| compound | symmetry | case | experiment | theory | remark | result |
|---|---|---|---|---|---|---|
| CdS | F-43m | in shear on (111) along [1-10], other stresses relaxed | - | HSE06 on r2SCAN geometries | on a coarse k-mesh that may miss the band edges | band gap (at r2SCAN's highest stress) 1.69 eV |
| boron arsenide | F4̄3m | under equibiaxial tensile strain in the (110) plane, relaxed along the normal | - | HSE06 on r2SCAN geometries | on a coarse k-mesh that may miss the band edges | band gap (at r2SCAN's highest stress) 0.68 eV |
| Ge3N4 | P63/m | β-Si3N4-type structure, in tension along [0001], other stresses relaxed | - | DFT-r2SCAN | on a coarse k-mesh that may miss the band edges | band gap (at r2SCAN's highest stress) 0.26 eV |
| indium arsenide | F4̄3m | tensile axis ∥ [211], all other σ_ij = 0 | - | HSE06 on r2SCAN geometries | on a coarse k-mesh that may miss the band edges | band gap (at r2SCAN's highest stress) 0.00 eV |
| silicon nitride | P31c | α-Si₃N₄-type, shear plane (0001), shear direction [1̄21̄0], stress-free in all other components | - | DFT-r2SCAN | the indices depend on the axes' setting, which may be turned 180° about c from the usual one; on a k-mesh that may miss the band edges | calculated band gap (at 0% shear strain) 5.34 eV; calculated band gap (at 1.4% shear strain) 5.31 eV; calculated band gap (at 3.5% shear strain) 5.28 eV; calculated band gap (at 7% shear strain) 5.19 eV; calculated band gap (at 10.5% shear strain) 5.05 eV; calculated band gap (at 14% shear strain) 4.87 eV |
| ZrO2 | P21/c | baddeleyite structure, axes a < b < c, β = 99°, in shear on (110) along [00-1], other stresses relaxed | - | DFT-r2SCAN | on a k-mesh that may miss the band edges | calculated band gap (at 11% shear strain) 4.03 eV; calculated band gap (at 11.4% shear strain) 4.06 eV; calculated band gap (at 11.8% shear strain) 4.11 eV; calculated band gap (at 12.2% shear strain) 4.26 eV |
| copper(I) iodide | F4̄3m | tensile axis ∥ [111], all other σ_ij = 0 | - | DFT-r2SCAN | on a k-mesh that may miss the band edges | calculated band gap (at 0% tensile strain) 1.68 eV; calculated band gap (at 1% tensile strain) 1.65 eV; calculated band gap (at 2.5% tensile strain) 1.62 eV; calculated band gap (at 5% tensile strain) 1.53 eV; calculated band gap (at 7.5% tensile strain) 1.42 eV; calculated band gap (at 10% tensile strain) 1.30 eV |
| ditantalum silicide | I4/mcm | free-standing [110] nanowire (d = 0.65 nm), 18 atoms per unit cell, composition Ta₁₂Si₆ | undoped Ta2Si (I4/mcm): band gap 0 eV (metallic, no gap) | RPBE on rescaled r2SCAN geometries | - | calculated band gap 0.05 eV |
| antimony telluride | R3̄m | tetradymite structure, uniaxial tensile stress along [21̄1̄0] | - | HSE06 on r2SCAN+rVV10 geometries | past the first instability in r2SCAN+rVV10; on a coarse k-mesh that may miss the band edges | band gap (at r2SCAN+rVV10's highest stress) 0.00 eV |
| silicon carbide | P6₃mc | wurtzite, (101̄0)[1̄21̄0] shear, all other stress components relaxed | - | HSE06 on r2SCAN geometries | on a coarse k-mesh that may miss the band edges | band gap (at r2SCAN's highest stress) 0.00 eV |